Computed values

Q: What does DFT-r2SCAN give for trigonal RbTaAs2O8 [P-3, #147]?
A: The net magnetic moment is 0.00 μB per atom.